Calculated properties

| crystal | case | functional | remark | 298 K reaction enthalpy [kJ/mol] |
|---|---|---|---|---|
| the gas-phase reaction SiCl(CH3)3 + cyclo[OSiH2OSiH2OSiH2OSiH2] → Si(CH3)3(OSiH2OSiH2OSiH2OSiH2Cl) | second reactant: a molecular model of a siloxane ring of four Si; surface modeled: silica | r2SCAN-D4//ωB97X-D3(BJ) | not checked against measurements | -6.7 |